Computed values

surface reaction H2O* + O* → 2 OH* on an Ir(211) slab precovered with 9.1 O adatoms per nm², A = 1.09 nm² by r2SCAN+rVV10//rev-vdW-DF2 (remark: the same calculation in rev-vdW-DF2 missed its lab check on clean surfaces' barriers; the layer rearranges into a higher form than its reference, and a lower one may exist; the layer has a lower arrangement that the search missed; the search may have missed a lower arrangement of the layer) -> activation energy Ea (reference: reactants adsorbed separately) 0.23 eV, reverse reaction barrier with respect to separately adsorbed products 0.24 eV
NH3* + F* → NH2* + HF* step on the (100) surface of Rh by RPBE//rev-vdW-DF2 (remark: a lower minimum lies just before the saddle) -> activation energy Ea (reference: reactants adsorbed separately) 0.68 eV
reaction Ru(chd)(CO)3* + O* → Ru(CO)3* + cyclo[CH(O)CH2CH2CHCHCH]* on Ru(10-15) precovered with 5.9 O per nm², 1.69 nm² cell, chd: 1,3-cyclohexadiene by r2SCAN+rVV10//rev-vdW-DF2 (remark: the same calculation in rev-vdW-DF2 missed its lab check on clean surfaces' barriers; a ligand is bound by another atom than usual; the layer rearranges into a higher form than its reference, and a lower one may exist; an adsorbed state may be short-lived; the barrier may be far too high, as the path may not begin at the reactant's lowest pose; the search may have missed a lower arrangement of the layer; only an estimate, as no saddle converged) -> activation energy Ea (reference: reactants adsorbed separately) 1.92 eV
MoCl5_ads + H_ads → MoCl4_ads + HCl_ads on mixed Mo/Si-terminated tetragonal MoSi2(110) by r2SCAN+rVV10//rev-vdW-DF2 (remark: the same calculation in rev-vdW-DF2 missed its lab check; the saddle is only one stage's, and another may be higher; DFT didn't follow the whole path) -> activation energy Ea (reference: reactants adsorbed separately) 2.03 eV